DFT results

- amorphous InGaZnO4 (cooled at 3 K/ps), Zn atom (neighbours O at 1.86, 1.87 and 2.05 Å; nearest metal Ga at 2.89 Å; 2.34 Å from the defect) at an O vacancy (charge +1; the missing O was bonded to 1 In, 1 Ga and 2 Zn; nearest metals In at 1.7 Å, Ga at 2.0 Å, Zn at 2.3 Å, Zn at 2.6 Å and Ga at 3.5 Å): r²SCAN (remark: not checked against measurements; a learned potential made the glass; the isotropic part lacks core polarization; this form is never the stable one in HSE06) ⁶⁷Zn isotropic hyperfine parameter A_iso -3.4 MHz, smallest-magnitude principal value of the ⁶⁷Zn hyperfine tensor -1.1 MHz, principal ⁶⁷Zn hyperfine coupling constant of intermediate magnitude -3.9 MHz, largest-magnitude principal component of the zinc-67 hyperfine interaction -5.0 MHz